Calculated properties

| formula | symmetry | system | functional | defect formation energy [eV] |
|---|---|---|---|---|
| magnesium telluride | #44 | neutral oxygen at an interstitial site, (110) biaxial strain ε = +0.5%, 32-atom cell, Mg-rich limit | SevenNet-l3i5 (machine-learned potential) | -2.68 |